Calculated properties

* tetragonal Al2Os2LuB [P4/mmm]: PET-OMat-S (machine-learned potential) V/N 16 A^3/atom
* rhombohedral Ni3C, +2.4% biaxial strain parallel to (0001): r2SCAN V/N 10 A^3/atom
* Sn3SSeTe [Cm]: optB88-vdW V/N 30 A^3/atom
* In3GaGe4O14 [R-3m]: r2SCAN V/N 10 A^3/atom